SnGeSSe in P2₁/m, no. 11, 2D sheet, 2 monolayers by PBE0@PBE → computed band gap 1.91 eV
211 MAX phase Nb₂AlC, (112̄0) slab, 4.7 Å slab by PBEsol (remark: doubtful: it includes the strain energy of another functional's geometry) → surface energy 2.88 J/m²
Pt in R3̄m, no. 166, neutral C interstitial (Cᵢ), +2.4% biaxial strain in the (111) plane, 27-atom supercell by LDA → largest shift of a host atom 0.076 Å
Ge₂SbGaTe₅ in P3m1, no. 156, neutral antisite Ge on the Sb sublattice (Ge(Sb)), supercell size: 36 atoms, reference: pure elements by rVV10 → formation energy 0.06 eV